Simulation summary

Formula	Space group	Case	Functional	Remark	Result
Eu3Zn6As5P	P31m	-	DFT (PBEsol)	-	largest spin moment on one atom 6.714 μB; energy of mixing from EuZn2P2 and EuZn2As2 in the P-3m1 structure 2.006 meV/atom
Hf2ZrCN2	P-3m1	(10-10) surface, 5.6 Å thin film	PET-OMat-S (machine-learned potential)	-	surface energy 2.55 J/m²
Hf2ZrSeS5	-	point defect Hf_Zr^× in a sheet, simulation box of 36 atoms	DFT (PBEsol)	-	ionization energy 6.15 eV
Ti2N2FBr	-	free-standing 2D crystal	DFT (PBEsol)	doubtful	electron affinity 5.86 eV
InGaP2	P3m1	-	DFT (PBEsol)	-	volume 22.6 Å³ per atom
SnSi7	R3	neutral Sn vacancy, 32-atom cell	DFT (PBE)	-	computed gap between filled and empty levels 0.000 eV
MoPt	Pmma	(100) surface, 11.2 Å film	PET-MAD-S 1.6 (machine-learned potential)	-	surface energy 2.52 J/m²
Mn2CoNi	P4/mmm	(110) surface, 4.0 Å thin film	BLYP	-	density of states within about 0.2 eV of the Fermi level 1.310 states/eV per atom; spin polarisation near the Fermi level 34.17 %; largest spin moment on one atom 3.343 μB
delafossite CuInO2	R-3m	(10-10) surface, 3.8 Å film	PET-OMat-S+D3(BJ) (machine-learned potential)	-	surface energy 1.41 J/m²
TiNbRu4Al2	R-3m	point defect Nb_Al^×, 32-atom cell, μ_i = μ_i(pure element)	DFT (PBEsol)	-	formation energy 0.49 eV
dihafnium silicide	I4/mcm	-	DFT-LDA	-	density of states within about 0.4 eV of the Fermi level 0.450 states/eV per atom
BeZnTa6Ga2	Amm2	-	DFT (PBE)	-	density of states within about 0.4 eV of the Fermi level 0.513 states/eV per atom